DFT results

## methyl-terminated amorphous SiO₂ with residual OH (2.8 Si-CH₃ and 1.4 OH per nm²), a model of SiOCH, reaction O-[C5H13O2Si]* + MoO2Cl2 → O-MoO2Cl* + [C5H13O2Si]Cl at a full inhibitor layer of trimethoxy(propyl)silane (bound by Si(nPr)(OMe)3 + H* → SiC5H13O2* + CH4O; 0.7 per nm²), 1.45 nm² supercell, gas pressure 10 Pa
transition-state theory on rev-vdW-DF2//r2SCAN+rVV10 results
remark: not checked against measurements; one patch of a glass that a learned potential made; the slab may have a lower form; with estimated vibrations
log k (base 10, k in s⁻¹) for the surface reaction from the adsorbed state at 400 °C: 2.8